DFT results

[r²SCAN ΔSCF] BN (space group F4̄3m, No. 216), defect pair of B-site C and B-site Be, charge 0, atom: C with 4 N at 1.46 to 1.52 Å, part of the defect (remark: such values missed their lab check): C 1s core-level binding energy shift relative to substitutional C on the N site in charge state -1 = 8.92 eV, initial-state C 1s binding-energy shift with respect to the C_N defect with charge -1 = 9.16 eV, core-hole screening contribution to the C 1s binding-energy shift with respect to substitutional C_N with charge -1 = -0.24 eV
[PBEsol ΔSCF on r²SCAN+rVV10 geometries] Si₀.₅Ge₀.₅(100) slab with one Si-bound OH and one Ge-bound H per dimer, alternating between the two sides of the row, C atom (in C8H25HfN4; bonded to 3 H and N; C-N 1.44 Å; one of 6 alike) of reacted Hf(NMe2)4 (turned into C8H25HfN4 (with H from the slab, on O)), 0.82 nm⁻² coverage (remark: not checked against measurements; one random arrangement of the alloy; other products may be lower): C 1s CLS referenced to C bonded to 3 H and N in free Hf(NMe2)4, average of 8 like atoms = -0.68 eV